Calculated properties

Q: What does r2SCAN give for the complex formed by a substitutional N impurity at the O site and a substitutional C impurity at the Si site in quartz (silica) (space group P3221) (charge 0, C1 symmetry, local vibrational mode: the 2nd highest of 4, mainly a stretch of O-C, in a phonon gap) (remark: its lab check passed, but had no case like this)?
A: The wave number within the harmonic approximation is 978 cm-1, the harmonic LVM frequency (defect carbon as ¹³C instead of ¹²C) is 965 cm-1 and the ω_harm (¹⁶O→¹⁸O, one O at 1.40 Å from defect C) is 960 cm-1.

Task: estimate the PBEsol result for the band of the umbrella of SiH3 bonded to Si (one mode per cell) at the reacting site after the step Si2H6(g) → Si2H5* + H* (at neighbouring atoms of two dimers in one row (bare Si and bare Ge)) on clean (2 × 1) Si(001) surface (cell area 2.4 nm²) (remark: the product may have lower forms).
Answer: wave number (harmonic) 757 cm-1